According to VASP (PBEsol with hybrid band edges), a 4H-SiC sample with 10^20.3 aluminum impurity atoms per cubic centimeter, grown at an anion share of 1 and a temperature of 2100 °C has a decimal logarithm of the hole number density per cubic centimetre of 17.93, an acceptor energy level of 0.354 eV and a supersaturation Δμ of 0.0484 eV.

According to VASP (PBEsol with hybrid band edges), a crystal of CuI grown at anion share 0.75 and a temperature of 340 °C, with sodium doping of 10^16.5 per cm³ has a decimal logarithm of the hole number density per cubic centimetre of 19.11, a log₁₀ of the charge carried by compensating defects in e per cm³ of 18.03, a solid solubility as log10(atoms/cm³) of 17.19 and a supersaturation Δμ of -0.0842 eV.

At the DFT code (r²SCAN) level, Cu2O co-doped with 10^15 cm⁻³ N and 10^20.7 cm⁻³ Ag and grown at 1100 °C with an anion share of 0 shows a decimal logarithm of the hole number density per cubic centimetre of 20.53, an acceptor energy level of 0.160 eV, a log₁₀ of the charge carried by compensating defects in e per cm³ of 17.32 and a supersaturation Δμ of -0.00447 eV.

At the VASP (PBEsol with hybrid band edges) level, Si with 35% Ge, doped with 10^19.85 cm⁻³ Ga, grown at 900 °C shows a decimal logarithm of the hole number density per cubic centimetre of 19.85, a solid solubility as log10(atoms/cm³) of 20.02 and a supersaturation Δμ of -0.0869 eV.

According to VASP (PBEsol with hybrid band edges), Ge grown at 820 °C and doped with Ga to 10^19.8 cm⁻³ has a decimal logarithm of the hole number density per cubic centimetre of 19.80, a log₁₀ of the charge carried by compensating defects in e per cm³ of 12.18, a solid solubility as log10(atoms/cm³) of 20.60 and a supersaturation Δμ of -0.500 eV.

According to VASP (PBEsol), a crystal of GaP grown at anion share 0.6 and a temperature of 850 °C, with beryllium doping of 10^17.25 per cm³ has a decimal logarithm of the hole number density per cubic centimetre of 17.22, a solid solubility as log10(atoms/cm³) of 20.06 and a supersaturation Δμ of -1.08 eV.

According to VASP (PBEsol with hybrid band edges), a crystal of SnS grown at anion share 1 and a temperature of 400 °C, with thallium doping of 10^18.53 per cm³ has a decimal logarithm of the hole number density per cubic centimetre of 18.94 and a supersaturation Δμ of -0.450 eV.

At the VASP (PBEsol) level, WSe2–WS2 alloy (10% WS2) doped with Nb to 10^19.42 cm⁻³ and grown at 1025 °C at anion share 0.7 shows a decimal logarithm of the hole number density per cubic centimetre of 19.14, a solid solubility as log10(atoms/cm³) of 21.16 and a supersaturation Δμ of -0.960 eV.

According to VASP (PBEsol), GaSb doped to 10^20.6 cm⁻³ with zinc, grown at 700 °C in 10^−1 bar of hydrogen with the anion chemical potential a fraction 0.75 of the way from the anion-poor to the anion-rich limit, and subsequently annealed at 400 °C has a decimal logarithm of the hole number density per cubic centimetre of 20.60.

According to our DFT code (r²SCAN), a crystal of WSe2 grown at anion share 0.25 and a temperature of 1025 °C, with arsenic doping of 10^18.9 per cm³ has a decimal logarithm of the hole number density per cubic centimetre of 18.46, an acceptor energy level of 0.0903 eV and a supersaturation Δμ of -0.444 eV.

At the DFT code (r²SCAN) level, SnO, doped with 10^19.6 cm⁻³ Na, grown at 400 °C with anion share 1 shows a decimal logarithm of the hole number density per cubic centimetre of 19.62 and a supersaturation Δμ of 0.0155 eV.

According to our DFT code (r²SCAN), ZnTe with 30% MgTe, doped with 10^17.3 cm⁻³ Li, grown at 1000 °C with anion share 0.8 has a decimal logarithm of the hole number density per cubic centimetre of 18.44, an acceptor energy level of 0.0935 eV, a solid solubility as log10(atoms/cm³) of 20.77 and a supersaturation Δμ of -1.11 eV.

At the DFT code (r²SCAN) level, MoS2, doped with 10^20.5 cm⁻³ Ta, grown at 1100 °C with anion share 0.9 shows a decimal logarithm of the hole number density per cubic centimetre of 20.50, a solid solubility as log10(atoms/cm³) of 20.84 and a supersaturation Δμ of -0.252 eV.

According to VASP (PBEsol with hybrid band edges), a crystal of InP grown at anion share 0 and a temperature of 900 °C, with cadmium doping of 10^17 per cm³ has a decimal logarithm of the hole number density per cubic centimetre of 16.98, a log₁₀ of the charge carried by compensating defects in e per cm³ of 14.28 and a supersaturation Δμ of -0.715 eV.

At the DFT code (r²SCAN) level, GaAs–GaP alloy (20% GaP) doped with Be to 10^19.05 cm⁻³ and grown at 850 °C at anion share 0.53 shows a decimal logarithm of the hole number density per cubic centimetre of 19.05, a solid solubility as log10(atoms/cm³) of 20.82 and a supersaturation Δμ of -0.760 eV.

According to VASP (PBEsol with hybrid band edges), a crystal of InP grown at anion share 0.6 and a temperature of 1000 °C, with magnesium doping of 10^18 per cm³ has a decimal logarithm of the hole number density per cubic centimetre of 17.88, an acceptor energy level of 0.0331 eV, a solid solubility as log10(atoms/cm³) of 19.61 and a supersaturation Δμ of -0.417 eV.